Calculations on Rh2PdSb [I4/mmm] with r2SCAN meta-GGA yield a nearest neighbours (Rh–Pd) of 2.74 Å and a nearest neighbours (Rh–Sb) of 2.74 Å.
With r2SCAN meta-GGA, we obtain for Th(HSO4)2(SO4) [P-1] an elastic constant (C24) of 0.7 GPa, an elastic constant (C25) of 4.1 GPa, an elastic constant (C26) of -7.9 GPa, an elastic constant (C34) of 9.6 GPa, an elastic constant (C35) of 4.3 GPa and an elastic constant (C36) of -5.1 GPa.
With r2SCAN meta-GGA, we obtain for SnSiP3 [Pnma] an electrons per atom (filled shells, Sn 5s) of 1.6, a band centre from the Fermi level (filled shells, Sn 5s) of -6.92 eV, an electrons per atom (filled shells, Sn 5p) of 2.1, an electrons per atom (filled shells, Si 3p) of 2.4, an electrons per atom (filled shells, P 3p) of 3.6 and a band centre from the Fermi level (filled shells, P 3p) of -4.26 eV.
With r2SCAN meta-GGA, we obtain for Sr2In7Ge [P-4m2] a resistivity times mean free path along worst axis of 138 ×10⁻¹⁶ Ω m².
Calculations on Y3PtTe [P21/m] with r2SCAN+rVV10 yield a field gradient Vzz (Te) of 12.0 ×10²¹ V/m² and a field gradient's asymmetry (Te) of 0.08.
Calculations on La2Pt6As [C2/m] with r2SCAN meta-GGA yield an interband ε2 (3 eV) of 13 and an interband ε2 (5 eV) of 9.9.
With r2SCAN meta-GGA, we obtain for the Mössbauer signal from 119Sn nuclei in Rh6Zn5Sn [Cmmm] an isomer shift against CaSnO3 or SnO2 (Sn) of 1.27 mm/s, a quadrupole splitting (Sn) of 0.05 mm/s, a field gradient Vzz (Sn) of -0.62 ×10²¹ V/m² and a field gradient's asymmetry (Sn) of 0.59.
With r2SCAN meta-GGA, we obtain for NaScS2 [R-3m] a bulk over shear modulus of 1.47, a longitudinal sound speed of 6.31 km/s, a transverse sound speed of 3.77 km/s, a mean sound speed of 4.17 km/s, a Debye temperature of 457 K and a minimum lattice thermal conductivity of 1.0 W/(m K).